compound  case  method  remark  result
amorphous indium-gallium oxide (1:5 In:Ga)  Ga atom (bonded to 5 O; 2.61 Å from the defect) at interstitial H (charge -1; as a hydroxyl; nearest metals Ga at 2.6 Å, Ga at 2.7 Å, Ga at 2.8 Å, Ga at 2.9 Å and Ga at 3.0 Å)  LAK on r²SCAN geometries  such values missed their lab check; a learned potential made the glass; metals trap two of the electrons, and in HSE06 such forms are almost never as stable as charge +1; includes a lasting rearrangement of the glass  ⁷¹Ga C_Q 12.2 MHz
amorphous In-Ga-Zn oxide (In:Ga:Zn = 1:3:6)  Ga atom (with a share of the trapped electrons; neighbours O at 1.88, 1.90 and 1.94 Å; nearest metal Zn at 2.53 Å; 1.61 Å from the defect) at an O vacancy (charge 0; the missing O was bonded to 1 Ga and 3 Zn; nearest metals Ga at 1.6 Å, Zn at 1.6 Å, Zn at 2.1 Å, Zn at 2.4 Å and Ga at 3.4 Å)  HSE06 on r²SCAN geometries  such values missed their lab check; a learned potential made the glass  ⁷¹Ga C_Q -12.0 MHz; η (EFG) 0.37
amorphous Ga₂O₃  Ga atom (bonded to 5 O; 3.60 Å from the defect) at interstitial H (charge +1; as a hydroxyl; nearest metals Ga at 2.3 Å, Ga at 2.6 Å, Ga at 2.7 Å, Ga at 2.7 Å and Ga at 2.9 Å)  LAK on r²SCAN geometries  such values missed their lab check; a learned potential made the glass  ⁷¹Ga C_Q 17.2 MHz
non-crystalline In–Ga–Zn oxide with [In]:[Ga]:[Zn] = 3:2:1  Ga atom (bonded to 4 O; 2.95 Å from the defect) (the higher in coupling of 2 such) at an O vacancy (charge +2; the missing O was bonded to 1 In and 2 Ga; nearest metals Ga at 1.7 Å, In at 2.3 Å, Ga at 2.9 Å, Ga at 3.0 Å and In at 3.5 Å)  r2SCAN  such values missed their lab check; a learned potential made the glass  ⁷¹Ga C_Q 20.1 MHz; η (EFG) 0.50
non-crystalline In–Ga–Zn oxide with [In]:[Ga]:[Zn] = 1:4:1  Ga atom (bonded to 4 O; 3.96 Å from the defect) at interstitial H (charge -1; as a hydroxyl; nearest metals Ga at 2.3 Å, Ga at 2.5 Å, Ga at 2.5 Å, Ga at 2.9 Å and In at 3.3 Å)  LAK on r²SCAN geometries  such values missed their lab check; a learned potential made the glass; metals trap two of the electrons, and in HSE06 such forms are almost never as stable as charge +1; includes a lasting rearrangement of the glass  ⁷¹Ga C_Q -12.6 MHz
amorphous Ga-Zn oxide (Ga:Zn = 2:1)  Ga atom (neighbours O at 1.80, 1.87 and 1.90 Å; H at 1.60 Å; nearest metal Ga at 2.83 Å; 1.6 Å from the defect) at an O vacancy holding one H (charge +1; as H on metal; the missing O was bonded to 2 Ga and 2 Zn; nearest metals Ga at 1.7 Å, Ga at 2.2 Å, Zn at 2.5 Å, Zn at 2.5 Å and Zn at 2.9 Å)  r2SCAN  such values missed their lab check; a learned potential made the glass  ⁷¹Ga C_Q -21.1 MHz; η (EFG) 0.77
amorphous indium-gallium oxide (1:2 In:Ga)  Ga atom (bonded to 4 O at 1.80 to 1.92 Å), defect-free, quenched sample 4  r²SCAN with semicore states  such values missed their lab check; a learned potential made the glass  ⁷¹Ga C_Q -33.5 MHz
amorphous gallium-zinc oxide (5:1 Ga:Zn)  Ga atom (bonded to 5 O; 2.73 Å from the defect) at interstitial H (charge -1; as H on metal; nearest metals Ga at 1.6 Å, Ga at 2.7 Å, Ga at 3.2 Å, Ga at 3.2 Å and Zn at 3.4 Å)  LAK on r²SCAN geometries  such values missed their lab check; a learned potential made the glass; usually not the lowest form at this charge; includes a lasting rearrangement of the glass  ⁷¹Ga C_Q -24.2 MHz
amorphous InGaZnO4 of low density (4.75 g/cm³)  Ga atom (bonded to 4 O; 3.56 Å from the defect) at interstitial H (charge -1; as a hydroxyl; nearest metals In at 2.5 Å, Zn at 2.7 Å, Zn at 2.7 Å, In at 3.6 Å and Ga at 3.6 Å)  LAK on r²SCAN geometries  such values missed their lab check; a learned potential made the glass; metals trap two of the electrons, and in HSE06 such forms are almost never as stable as charge +1  ⁷¹Ga C_Q -10.5 MHz
amorphous In-Ga-Zn oxide (In:Ga:Zn = 3:1:1)  Ga atom (bonded to 4 O; 2.87 Å from the defect) at interstitial H (charge -1; as H on metal; nearest metals In at 1.9 Å, In at 2.0 Å, Zn at 2.7 Å, Ga at 2.9 Å and In at 3.4 Å)  r2SCAN  such values missed their lab check; a learned potential made the glass; usually not the lowest form at this charge  ⁷¹Ga C_Q -19.7 MHz; η (EFG) 0.75
non-crystalline In–Ga–Zn oxide with [In]:[Ga]:[Zn] = 1:2:1  Ga atom (bonded to 4 O at 1.84 to 1.87 Å) (the higher in coupling of 2 such), defect-free, quenched sample 7  r²SCAN with semicore states  such values missed their lab check; a learned potential made the glass  ⁷¹Ga C_Q 12.2 MHz
non-crystalline In–Ga–Zn oxide with [In]:[Ga]:[Zn] = 2:3:1  Ga atom (neighbours O at 1.88, 1.96, 1.97 and 1.98 Å; H at 1.66 Å; nearest metal Zn at 2.91 Å; 1.66 Å from the defect) at an O vacancy holding one H (charge +1; as H on metal; the missing O was bonded to 1 In, 2 Ga and 1 Zn; nearest metals Ga at 2.0 Å, Zn at 2.1 Å, In at 2.3 Å, Ga at 2.4 Å and Ga at 3.4 Å)  HSE06 on r²SCAN geometries  such values missed their lab check; a learned potential made the glass; includes a lasting rearrangement of the glass  ⁷¹Ga C_Q 20.7 MHz; η (EFG) 0.74
amorphous gallium-zinc oxide (1:1 Ga:Zn)  Ga atom (bonded to 4 O at 1.83 to 1.92 Å), defect-free, quenched sample 4  r²SCAN with semicore states  such values missed their lab check; a learned potential made the glass  ⁷¹Ga C_Q 14.2 MHz
non-crystalline In–Ga–Zn oxide with [In]:[Ga]:[Zn] = 1:1:2  Ga atom (bonded to 4 O at 1.81 to 1.88 Å), defect-free, quenched sample 8  LAK on r²SCAN geometries  such values missed their lab check; a learned potential made the glass  ⁷¹Ga C_Q -12.2 MHz
amorphous In-Ga oxide (In:Ga = 1:1)  Ga atom (bonded to 4 O; 3.46 Å from the defect) at an O vacancy holding one H (charge -1; as H on metal; the missing O was bonded to 1 In and 2 Ga; nearest metals Ga at 1.7 Å, In at 2.0 Å, Ga at 3.0 Å, Ga at 3.5 Å and Ga at 3.5 Å)  LAK on r²SCAN geometries  such values missed their lab check; a learned potential made the glass; it may ionize in a larger cell; metals trap two of the electrons, and in HSE06 such forms are almost never as stable as charge +1; includes a lasting rearrangement of the glass  ⁷¹Ga C_Q -21.3 MHz
amorphous Ga-Zn oxide (Ga:Zn = 1:5)  Ga atom (bonded to 4 O; 2.02 Å from the defect) at an O vacancy (charge +2; the missing O was bonded to 1 Ga and 3 Zn; nearest metals Ga at 2.0 Å, Zn at 2.1 Å, Zn at 2.6 Å, Zn at 2.7 Å and Ga at 3.2 Å)  LAK on r²SCAN geometries  such values missed their lab check; a learned potential made the glass  ⁷¹Ga C_Q 28.2 MHz